Computed values

Pu₃NaCl₈ [R3̄m, No. 166] by DFT-HSE06 → theoretical gap of one spin 6.26 eV